Compound & Symmetry & Case & Theory & Electron work function [eV] \\
\hline
trigonal AgMg$_6$Pt$_2$ & P$\bar{3}$m1 & (10$\bar{1}$0) surface plane, 11.9 Å thick film & HSE12 & 3.7 \\
tetragonal Hf$_4$NiSn & P4/mcc & (101) surface plane, 6.3 Å thick film & hybrid DFT (HSE06) & 3.8 \\
tetragonal CuZr$_2$ & - & (110) surface plane, 11.3 Å thick film & DFT (PBEsol) & 3.9 \\
orthorhombic GeMoZr & Pnma & (001) surface plane, 8.3 Å thick film & r2SCAN+SOC & 4.2 \\